wurtzite AlN, titanium-zirconium pair (Ti_{Al}–Zr_{Al}), charge -1, spin 1/2, about Cs symmetry, nucleus: Al with 4 N at 1.87 to 1.88 Å, 2.83 Å from the atom with the most spin, mean of 2 alike / r²SCAN on HSE06 geometries (remark: the ground state is unsure) / ²⁷Al quadrupolar coupling constant: -3.14 MHz / Voronoi atomic spin population ρ: 0.041 electrons
α-Al2O3, germanium-nitrogen pair (Ge_{Al}–N_{O}), charge +1, spin 1/2, about C1 symmetry, nucleus: Al with 5 O at 1.82 to 2.01 Å and 1 N at 2.10 Å, 2.1 Å from the atom with the most spin / r²SCAN on HSE06 geometries / ²⁷Al quadrupolar coupling constant: 3.28 MHz / Voronoi atomic spin population ρ: 0.012 electrons
rutile GeO2, aluminum-vacancy pair (Al_{Ge}–Va_{O}), charge 0, spin 1/2, about C2v symmetry, nucleus: Al with 5 O at 1.77 to 1.86 Å, part of the defect, 3.72 Å from the atom with the most spin / r²SCAN on HSE06 geometries (remark: this charge is never the stable one) / ²⁷Al quadrupolar coupling constant: 5.49 MHz / Voronoi atomic spin population ρ: 0.030 electrons
monoclinic Ga2O3, aluminum-beryllium pair (Al_{Ga}–Be_{Ga}), charge 0, spin 1/2, on the Ga site with 4 O at a mean 1.84 Å and the Ga site with 6 O at a mean 2.00 Å, about C1 symmetry, nucleus: Al with 6 O at 1.88 to 2.00 Å, part of the defect, 4.68 Å from the atom with the most spin / DD-PBE0 on HSE06 geometries / ²⁷Al quadrupolar coupling constant: 2.34 MHz / Voronoi atomic spin population ρ: 0.000 electrons
baddeleyite-type HfO2, aluminum-aluminum pair (Al_{Hf}–Al_{Hf}), charge -1, spin 1/2, about C1 symmetry, nucleus: Al with 4 O at 1.84 to 1.88 Å, part of the defect, 2.62 Å from the atom with the most spin / r²SCAN on HSE06 geometries (remark: this charge is never the stable one) / ²⁷Al quadrupolar coupling constant: 9.65 MHz / Voronoi atomic spin population ρ: -0.006 electrons
C in Fd-3m, Al on C's site next to Be on C's site, charge +1, spin 1, about C3v symmetry, nucleus: Al with 1 Be at 1.94 Å and 6 C at 1.96 to 2.14 Å, part of the defect, 1.96 Å from the atom with the most spin / r²SCAN on HSE06 geometries / ²⁷Al quadrupolar coupling constant: -6.52 MHz / Voronoi atomic spin population ρ: 0.077 electrons